With r2SCAN+rVV10, we obtain for CoAu<sub>3</sub>(NH<sub>3</sub>)<sub>6</sub>(CN)<sub>6</sub>·2H<sub>2</sub>O (space group P-1) an O 2p electron count per atom (filled states) of 5.0, a centre of gravity of the occupied O 2p states with respect to the top of the valence band of -4.71 eV, a N 2p electron count per atom (filled states) of 3.9, a centre of gravity of the occupied N 2p states with respect to the top of the valence band of -4.94 eV, a H 1s electron count per atom (filled states) of 0.4 and a centre of gravity of the occupied H 1s states with respect to the top of the valence band of -7.52 eV. With r2SCAN, we obtain for the Zr-Ru-Ga compound Zr<sub>5</sub>Ru<sub>6</sub>Ga (space group Immm) a Zr 4d electron count per atom (filled states) of 2.9, a centre of gravity of the occupied Zr 4d states with respect to the Fermi energy of -2.79 eV, a Ru 4d electron count per atom (filled states) of 7.4, a centre of gravity of the occupied Ru 4d states with respect to the Fermi energy of -2.46 eV, a Ga 4s electron count per atom (filled states) of 1.1 and a centre of gravity of the occupied Ga 4s states with respect to the Fermi energy of -7.13 eV.